Task: estimate the r2SCAN result for the random-alloy phase of CuAlxGa1−xS2 (x = 0.375) in I-42d.
Answer: E_form -0.81 eV atom⁻¹

Task: estimate the r2SCAN result for the random-alloy phase of Ca(CuxAu1−x)2Si2 (x = 0.75) in I4/mmm.
Answer: E_form -0.45 eV atom⁻¹

Task: estimate the r2SCAN result for Y2Fe2O7 in Fd-3m.
Answer: E_form -2.58 eV atom⁻¹

Task: estimate the r2SCAN result for orthorhombic perovskite CuSeO3.
Answer: E_form -0.77 eV atom⁻¹
Experimentally, CuSeO3 (orthorhombic, Pbca) has a formation enthalpy of -431.5 kJ/mol, or -0.8944 eV/atom (298 K).

Task: estimate the r2SCAN+U result for the random-alloy phase of YxCa1−xTiO3 (x = 0.375) in Pnma.
Answer: E_form -3.51 eV atom⁻¹

Task: estimate the r2SCAN result for a random alloy of Zn0.491Cd0.509S in F-43m.
Answer: E_form -0.88 eV atom⁻¹

Task: estimate the r2SCAN+rVV10 result for the random-alloy phase of PbxSn1−xS (x = 0.945) in Fm-3m.
Answer: E_form -0.66 eV atom⁻¹

Task: estimate the r2SCAN+U result for a random alloy of Ni0.5Co1.5GeO4 in Fd-3m.
Answer: E_form -1.58 eV atom⁻¹

Q: What does r2SCAN give for the random-alloy phase of Co2Mn0.5Hf0.5Sn in Fm-3m?
A: The E_form is -0.24 eV atom⁻¹.

Task: estimate the r2SCAN result for the random-alloy phase of HfZrCuSb3 in P-4m2.
Answer: E_form -0.46 eV atom⁻¹

Q: What does r2SCAN+rVV10 give for Ti4CTe5 in C2/m?
A: The E_form is -0.78 eV atom⁻¹.

Q: What does r2SCAN give for LaY4In5 in P4/mmm?
A: The E_form is -0.61 eV atom⁻¹.